r2SCAN+rVV10 predicts that ordered W0.5Mo0.5S1.5Se0.5 in P3m1, trigonal has a volume of 18.7 Å³/atom.
PBEsol on HSE06 bands + spin-orbit coupling predicts that ordered Sc0.75Al0.25N in C2/m, monoclinic (under biaxial strain of +0.75% in the (001) plane) has an electron mobility at 300 K (mean over directions) of 540.3 cm²/(V s), an electron mobility at 300 K (in the strained plane, on average) of 679.7 cm²/(V s), an electron mobility at 300 K (normal to the strained plane) of 261.3 cm²/(V s), a hole mobility at 300 K (mean over directions) of 299.0 cm²/(V s), a hole mobility at 300 K (in the strained plane, on average) of 238.7 cm²/(V s) and a hole mobility at 300 K (normal to the strained plane) of 419.8 cm²/(V s).
r2SCAN meta-GGA predicts that HfSn3O8 in P-4m2 (-1% uniaxial strain along [001]) has a computed band gap of 2.96 eV.
PET-OMat-S (machine-learned potential) predicts that chalcopyrite SnCdAs2 (under biaxial strain of -1% in the (100) plane) (remark: without LO-TO splitting) has a highest zone-center phonon frequency of 213 cm-1.